DFT results

PBEsol run on SnYCsCl₆ (space group P312, no. 149) finished: Voigt–Reuss–Hill shear modulus = 3.35 GPa, Young's modulus (Voigt–Reuss–Hill average) = 9.23 GPa, elastic modulus C11 = 23.47 GPa, elastic modulus C12 = 18.40 GPa, elastic modulus C13 = 8.95 GPa
PET-MAD-S 1.6 (machine-learned potential) run on Bi₂ZnRa₂ (space group Ibam, no. 72) finished: Voigt–Reuss–Hill shear modulus = 15.18 GPa, Young's modulus (Voigt–Reuss–Hill average) = 39.31 GPa, ν_VRH = 0.295, longitudinal wave velocity of the polycrystalline aggregate = 2.606 km s⁻¹, shear sound speed (polycrystalline) = 1.406 km s⁻¹, Θ_D (elastic) = 136.1 K
PET-OMAD-S+D3(BJ) (machine-learned potential) run on BiSnCsI₅Br (space group Cc, no. 9) finished: Voigt–Reuss–Hill shear modulus = 5.20 GPa, Young's modulus (Voigt–Reuss–Hill average) = 14.15 GPa, frequency of the highest optical mode at Γ in the computed cell = 149.8 cm^-1, ν_VRH = 0.361, longitudinal wave velocity of the polycrystalline aggregate = 2.053 km s⁻¹, shear sound speed (polycrystalline) = 0.958 km s⁻¹
PBEsol run on BaSrTi2O6 (space group R3m) (remark: doubtful: two programs disagree under PBEsol) finished: Voigt–Reuss–Hill shear modulus = 64.84 GPa, Young's modulus (Voigt–Reuss–Hill average) = 168.3 GPa, ν_VRH = 0.297, longitudinal wave velocity of the polycrystalline aggregate = 6.310 km s⁻¹, shear sound speed (polycrystalline) = 3.388 km s⁻¹, Θ_D (elastic) = 488.6 K